Calculated properties

r²SCAN gives Ba3In7Ga4 [No. 12] an electrons per atom (filled shells, Ba 5p) of 5.9, a band centre from the Fermi level (filled shells, Ba 5p) of -13.81 eV, an electrons per atom (filled shells, In 5s) of 1.2, a band centre from the Fermi level (filled shells, In 5s) of -5.22 eV, an electrons per atom (filled shells, In 5p) of 2.1 and a band centre from the Fermi level (filled shells, In 5p) of -2.90 eV. r²SCAN+rVV10 shifted to the HSE06 gap gives Rb2KTlBr4 [No. 10] a refractive index at long wavelengths of 1.74, an electronic permittivity of 3.04, a refractive index at 589 nm of 1.79, a birefringence at long wavelengths of 0.008, a birefringence at 589 nm of 0.009 and a Abbe number of 26. r²SCAN predicts that TaRu4Ga3 [No. 139] has a nearest neighbours (Ru–Ga) of 2.59 Å and a nearest neighbours (Ta–Ru) of 2.66 Å. r²SCAN+rVV10 gives BaLaAgSeS2 [No. 63] a distance to the next valence band of 0.00 eV. r²SCAN predicts that Nb5Si2Sb [I4/mcm] has a colour CIELAB (L*) of 76, a colour CIELAB (a*) of 0.00, a colour CIELAB (b*) of 4 and a colour CIELAB (C*) of 4. r²SCAN gives Ca2IrZn3Ga4 [No. 115] a reflectance (450 nm) of 51 %, a reflectance (550 nm) of 61 %, a reflectance (633 nm) of 69 % and a reflectance (650 nm) of 70 %. r²SCAN gives Sc5RuZn4 [No. 123] a field gradient Vzz (Ru) of 5.18 ×10²¹ V/m², a field gradient's asymmetry (Ru) of 0.00, a quadrupole coupling size (Ru) of 57.7 MHz and a highest NQR line (Ru) of 17.3 MHz. r²SCAN gives Rh2PdSn4 [No. 166] a states at Fermi level with spin-orbit coupling of 0.38 per eV per atom.